DFT results

1. ScIn3N4 [#8]: r²SCAN energy of formation -0.53 eV/atom
2. RbBiClF3 [#61]: r²SCAN energy of formation -2.47 eV/atom
3. NaInTe2 [#140]: r²SCAN+rVV10 energy of formation -0.73 eV/atom
4. Ag2BeSnS4 [#82]: r²SCAN+rVV10 energy of formation -0.54 eV/atom